DFT results

Within spin-polarised G₀W₀@HSE06 (with r²SCAN+U's spin-orbit coupling added), brunogeierite (Fe₂GeO₄) (start: HSE06) is found to have a G0W0(HSE06) quasiparticle gap including SOC of 2.54 eV, a splitting between majority- and minority-spin CBMs (HSE06-based G0W0, SOC included) of 0.00 eV and an offset of the lowest unoccupied d level above the conduction band edge from HSE06-based G₀W₀ including spin-orbit coupling of 1.33 eV.

Within DFT (PBEsol), Mn₅Ga₂ (I4/mmm, #139) is found to have an average volume per atom of 11.5 Å3/atom.

PdTaBO₆ (P2₁/c, #14) was studied in DFT (r2SCAN), where its average volume per atom equals 10.5 Å3/atom.

AlGe₃N₅ (P6₃/mmc, #194) was studied in DFT (r2SCAN), where its theoretical minimum direct band gap equals 1.87 eV.

MgGa2C2 (P21/m) was studied in DFT (r2SCAN), where its magnetic moment per atom equals 0.00 μB per atom.

Within DFT (r2SCAN), Mn₄Fe₄C (I4/mmm, #139) is found to have a formation energy of 0.09 eV per atom.

Within r²SCAN+U, MgAs₂O₆ (P-31m, #162) is found to have a theoretical band gap of 4.05 eV.

GaPO4 (Cmmm) was studied in DFT (r2SCAN), where its shear modulus equals 151 GPa and its E equals 378 GPa.

CuFe₂Au₂F₁₄ (P-1, #2) was studied in r²SCAN+rVV10, where its bulk modulus B equals 22 GPa.

PbS₂ (P-3m1, #164) was studied in r²SCAN+rVV10, where its average volume per atom equals 24.3 Å3/atom.

Within DFT (r2SCAN), K₂ZnSn (Cmcm, #63) is found to have an average volume per atom of 35.5 Å3/atom.

YMg2O2(PO4) (C2) was studied in r²SCAN+rVV10, where its density ρ equals 3.78 g cm⁻³, its energy relative to competing phases equals 105 meV per atom and its E_coh equals 5.98 eV per atom.

Mo₃Fe (Pm-3n, #223) was studied in DFT (PBEsol), where its maximum local magnetic moment equals 1.74 μB, its μ_0M equals 0.39 T, its magnitude of the spin polarisation of the Fermi-level density of states equals 18 % and its energy advantage of parallel spin alignment over the best alternative arrangement equals 7 meV per magnetic atom.

Within DFT (PBEsol), the (21-31) surface of TiMo₆Mn (R-3m, #166) is found to have a surface energy σ of 3.18 J/m2.

Within r²SCAN+rVV10, Cu₂TaO₄ (Pnma, #62) is found to have a theoretical minimum direct band gap of 0.45 eV.

Mn₃Nb₂O₁₀ (P4₂/mnm, #136) was studied in r²SCAN+U, where its magnetic moment per atom equals 0.73 μB per atom.

Within DFT (r2SCAN), Mg2MnRuN4 (P21/m) is found to have a theoretical band gap of 0.62 eV.

Within r²SCAN+rVV10, TbTm₄OsTe₄ (Cm, #8) (remark: 4f levels left out) is found to have a theoretical band gap of 0.00 eV.

α-LiErO₂ was studied in hybrid DFT (HSE06) (remark: 4f levels left out), where its theoretical band gap equals 5.84 eV.

Within r²SCAN+rVV10, BiCuVO₆ (P-1, #2) is found to have a density ρ of 5.64 g cm⁻³, an energy relative to competing phases of 103 meV per atom and an E_coh of 4.73 eV per atom.

The (010) surface of Ca₂MnNbO₆ (P1, #1) was studied in DFT (r2SCAN), where its surface energy σ equals 1.10 J/m2.

The (-112) surface of K3MgHf2Ti2Te10 (P-1) was studied in DFT (r2SCAN), where its surface energy σ equals 0.21 J/m2.

Within r²SCAN+DMFT at 600 K with a fixed double counting, paramagnetic, Na₂CoN (P-3m1, #164) (double counting: fixed, bands: r2scan, kelvin: 600) is found to have a theoretical paramagnetic-phase band gap from dynamical mean-field theory of 0.0 eV, a DMFT long-time local moment along one axis in the paramagnetic state, maximum over sites of 1.10 μB and a max. local √⟨m_z²⟩ (DMFT) of 1.62 μB.

Within DFT (r2SCAN), the (100) surface of AlPO₄ (I-4, #82) is found to have a surface energy σ of 0.46 J/m2.